Measurements on ZnSnO3 (R3c) find a band gap of 3.4 eV.
Q: What does GW (G0W0@r2SCAN) give for LiNbO3-type ZnSnO3 (R3c)?
A: The calculated widest gap near the Fermi level is 3.321 eV and the calculated gap between filled and empty levels is 3.321 eV.